Calculated properties

With RPBE, we obtain for Si located at the Σ7 (321)[-111] symmetrical tilt grain boundary in body-centred cubic W (solute concentration at the boundary of 1 atom/0.94 nm²) (remark: the same calculation in r2SCAN missed its lab check) an energy change on moving the solute from a substitutional site in bulk W to the most stable segregation site of -1.19 eV.